Computed values

[r2SCAN+U] FeRhO3 (space group R-3): formation energy from the elements = -1.3 eV per atom
[r²SCAN] Sc3BeC2H2F (space group P63mc): formation energy from the elements = -1.2 eV per atom